Calculated properties

YPd in #63
functional: r2SCAN
theoretical density: 7.27 g/cc
ΔE vs. competing phases: -62 meV/atom
crystal binding energy relative to isolated atoms: 5.03 eV/atom
DOS at the Fermi level: 0.65 per eV per atom

Li2ZnF4 in Fd-3m
functional: r2SCAN+U, scaled to measurement
Mn²⁺ emission energy (r2SCAN+U): 2.56 eV

Zr$_{7}$Sn$_{16}$TcO$_{47}$F in #8
functional: r2SCAN
shear elastic modulus: 96 GPa
Young's modulus of elasticity: 248 GPa

NaZn$_{4}$Ga in #187
functional: r2SCAN+rVV10
magnetization M: 0.00 μ_B/atom

Mg2Ni3O6 in C2/m
functional: r2SCAN
E$_{f}$: -1.75 eV/atom

Zn$_{6}$PdO$_{8}$ in #225
functional: derived from HSE06, and from the study of doping limits (r2SCAN, against HSE06's band edges)
doping-limit window width: 0.81 eV

Ni$_{26}$Pt$_{5}$AuGe$_{31}$B in #6
functional: r2SCAN
bulk modulus: 149 GPa

LaNiGa$_{3}$ in #107
functional: r2SCAN
volume: 18.7 Å3/atom

CsNi$_{2}$B$_{2}$ in #63, element: B, hole: whole
functional: r2SCAN, with a whole hole
first inflection point of the B K-edge with a full core hole: 187.5 eV
B K-edge first-peak energy with a full core hole: 189.3 eV
X-ray absorption cross section at the first maximum of the boron K edge in the full-core-hole approximation: 2.868 Mb
B K-edge XANES main peak position with a full core hole: 189.3 eV

HfSiAs in #129, (001) slab, slab: large
functional: r2SCAN
adsorption energy E$_{ads}$ of H at the r2SCAN level: -0.42 eV

Ni$_{2}$Pt$_{4}$AgAu$_{3}$ in #12
functional: r2SCAN+rVV10
E$_{f}$: -0.06 eV/atom

LiTlBa2Mg4W2O8(PO4)4 in C2, (001) surface, against: GaN
functional: r2SCAN+rVV10
semilocal ionisation potential IP = E$_{vac}$ − E$_{V}$: 9.75 eV
electron affinity E$_{ea}$ calculated with a semilocal XC functional: 6.82 eV

Cr$_{3}$SnC$_{6}$SbTe$_{2}$ in #11
functional: r2SCAN
remark: the magnetic order is undecided
maximum on-site magnetic moment: 3.41 μ_B
magnetisation μ$_{0M}$: 0.14 T
unsigned degree of spin polarisation at E$_{F}$: 22 %
energy advantage of parallel spin alignment over the best alternative arrangement: -203 meV per magnetic atom

Y$_{3}$Rh$_{2}$ in #127
functional: PBEsol
magnetization M: 0.00 μ_B/atom

ordered Sc$_{9}$Co$_{4}$Ga$_{2}$Ge$_{0.5}$Si$_{0.5}$ in #123
functional: r2SCAN
shear elastic modulus: 50 GPa
Young's modulus of elasticity: 126 GPa

CuAg$_{3}$Zn$_{2}$ in #12
functional: r2SCAN
volume: 15.2 Å3/atom

Ba$_{2}$SrBeO$_{4}$ in #11
functional: r2SCAN+rVV10
theoretical density: 5.39 g/cc
ΔE vs. competing phases: 85 meV/atom
crystal binding energy relative to isolated atoms: 5.59 eV/atom

BaLa$_{3}$S$_{4}$ in #194, neutral V$_{\mathrm{S}}$, S-rich limit
functional: r2SCAN+rVV10
E$_{form}$: 5.37 eV

Rb$_{4}$Cd$_{2}$WO$_{2}$F$_{10}$ in #6
functional: HSE06
calculated E$_{gap}$: 4.73 eV

NaCaNd$_{3}$GeS$_{4}$ in #8
functional: r2SCAN
bulk modulus: 61 GPa

BiAlO$_{4}$ in #109
functional: r2SCAN
volume: 11.2 Å3/atom

CdSiP$_{2}$ (cadmium silicon phosphide) in #33
functional: a search for surface states (r2SCAN)
remark: may differ on a face or cut of like energy
calculated intrusion of empty surface bands into the bulk gap: 0.27 eV
calculated energy by which filled surface states extend into the bandgap: 0.00 eV
calculated portion of the bandgap spanned by surface states: 0.27 eV

Ca6MgO7 in R-3
functional: r2SCAN
magnetization M: 0.00 μ_B/atom

NdPa$_{4}$O$_{10}$ in #166
functional: r2SCAN
volume: 13.7 Å3/atom